Simulation summary

Compound, Symmetry, Method, Result
Ga5Al3Bi8, Amm2, DFT-r2SCAN, N(E) within ~0.4 eV of E_F 0.064 states/eV per atom
ScB4N5, I-4, SevenNet-l3i5 (machine-learned potential), average volume per atom 7.0 A^3/atom
YAuSn2S4, P2/m, DFT-r2SCAN, crystallographic density D_x 5.878 g/cm³; average nearest-neighbor distance 2.757 Å; length of lattice vector a 6.965 Å; lattice constant b 3.974 Å; lattice constant c 7.147 Å; angle β between the conventional lattice vectors a and c 111.5 °
Ce2STeH2, P-3m1, PBEsol+SOC, N(E) within ~0.2 eV of E_F 2.114 states/eV per atom; maximum site-projected spin moment 0.845 μ_B; maximum absolute local orbital moment 0.777 μ_B